Calculated properties

- clean (111) surface of iridium, O atom (bonded to C and Ti, and to Ir of the surface; one of 3 alike) of intact adsorbed Ti(OMe)4, 0.98 nm⁻² coverage: r²SCAN on r²SCAN+rVV10 geometries ground-state Bader charge of O -1.11 e, QTAIM charge of O in the presence of the core hole, including the hole's charge -0.72 e, increase in the adsorbate's Bader electron population with the core hole (an overestimate of the charge transfer) 0.59, difference between the highest and lowest initial-state O 1s shifts of like atoms 0.33 eV
- diamond cubic silicon (space group Fd-3m), substitutional N impurity next to a substitutional Au impurity (N<sub>Si</sub>–Au<sub>Si</sub>), spin-polarized, total moment 1 μB at charge state +1 and 2 μB at charge state 0: HISS (remark: the spin is unsure; this method missed its lab check) charge-state transition level (0/+) referenced to the VBM 0.27 eV, charge-state transition level (0/+) under the CBM 1.16 eV
- Si-Si bond cleavage in SiF<sub>3</sub>-SiH<sub>2</sub>OH (a cluster model of silicon) by F⁻ in aqueous solution, 3 additional explicit water molecules, 1 M etchant, associative mechanism: r²SCAN-D4/SMD//B3LYP-D4 (remark: this method missed its lab check) free energy of the product complex with respect to the isolated reactants at 25 °C -156.0 kJ/mol
- tantalum hemicarbide (Ta<sub>2</sub>C) (space group P-3m1), Cr diffusion via vacancies, Ta-site substitutional–vacancy pair, vacancy also on the Ta site: PBEsol on r²SCAN geometries (remark: not checked against measurements) solute–vacancy binding energy (positive = attractive) 0.11 eV